We ran HSE06 ΔSCF on r²SCAN geometries on C_O–Ta_Zr in m-ZrO2 (charge -1, on the O site with 4 Zr at 2.15 to 2.27 Å, atom: O with 2 Zr at 2.03 to 2.05 Å and 1 Ta at 2.24 Å, 2.2 Å from the defect) (remark: such values missed their lab check) and found that its core-level O 1s binding-energy shift (relative to the same site in the perfect crystal) is -0.27 eV and its core-level O 1s binding-energy shift (relative to the mean over O's sites in the perfect crystal) is -0.52 eV.
When ferroelectric orthorhombic HfO2 (space group Pca21) with 6.25% of the anion sites occupied by S (stress-free, Hf32O60S4 cell) is calculated with LDA (remark: not checked against measurements), the lattice constant a is 5.236 Å, the lattice constant b is 5.059 Å and the lattice constant c is 5.011 Å.
We ran r²SCAN on Bi segregated at the Σ5 (310)[001] symmetric tilt grain boundary in bcc Mo (one solute atom per 0.78 nm²) (remark: this method missed its lab check) and found that its segregation energy from a substitutional site in bulk Mo (negative if bound) (most stable site) is -1.28 eV.
We ran DD-PBE0 on HSE06 geometries on a Ga_Mg center in MgO (charge 0, spin 1/2, about Oh symmetry, nucleus: Mg with 6 O at 2.10 to 2.11 Å, 2.99 Å from the atom with the most spin, mean of 12 alike) (remark: this charge is never the stable one; the isotropic part lacks core polarization) and found that its isotropic ²⁵Mg hyperfine coupling a is -0.62 MHz and its axial ²⁵Mg hyperfine coupling b (A∥ = a + 2b) is -0.09 MHz.
We ran DD-PBE0 on HSE06 geometries on As on Si's site next to B on C's site in 4H-SiC in P63mc (4H polytype, charge +1, spin 1/2, on the quasi-cubic site of C and the quasi-cubic site of Si, about C1 symmetry, nucleus: Si with 4 C at 1.88 to 1.91 Å, 4.77 Å from the atom with the most spin) (remark: probably depends on the cell's size; rough, as it's sensitive to the k-mesh; the isotropic part lacks core polarization) and found that its isotropic ²⁹Si hyperfine coupling a is 9.93 MHz and its axial ²⁹Si hyperfine coupling b (A∥ = a + 2b) is -3.36 MHz.
We ran PBEsol ΔSCF on r²SCAN geometries on Au_Si–Te_Si in Si (charge -1, atom: Au with 3 Si at 2.34 Å and 1 Te at 2.71 Å, part of the defect) (remark: such values missed their lab check, which had only other elements; the reference defect: the ground state's spin is unsure; one k-point can split like atoms by about 0.3 eV; the frozen core may make Au's shifts too large; less sure, as charge may have moved towards the hole) and found that its core-level Au 4f binding-energy shift (relative to Au on Si's site at charge -1) is -0.65 eV.
We ran HSE06 + one-dimensional multiphonon theory on Mn on Al's site in alpha-Al2O3 in R-3c (net spin 4 μB at charge 0 and 5 μB at charge -1) (remark: the carrier changes its orbital on the way; from an extrapolated curve; other routes probably dominate; such values missed their lab check badly, and real capture can be far faster) and found that its direct multiphonon capture cross-section at 300 K (hole capture at charge -1) is 5.9e-22 cm², its direct multiphonon capture cross-section at 150 K (hole capture at charge -1) is 2.5e-22 cm², its direct multiphonon capture cross-section at 450 K (hole capture at charge -1) is 2.9e-21 cm², its direct multiphonon capture coefficient at 300 K (hole capture at charge -1) is 4.7e-15 cm³/s and its activation energy of the capture cross-section near 300 K (hole capture at charge -1) is 0.08 eV.
We ran ωB97M-V//ωB97X-D3(BJ) on the gas-phase oxidative addition Ir(hfac)(CO)2 + HCl → IrH(hfac)Cl(CO)2 (hfac: hexafluoroacetylacetonate) and found that its Eckart tunneling factor at the highest transition state (100 °C) is 1.4, its Eckart tunneling factor at the highest transition state (200 °C) is 1.3, its Eckart tunneling factor at the highest transition state (300 °C) is 1.2 and its Eckart tunneling factor at the highest transition state (400 °C) is 1.1.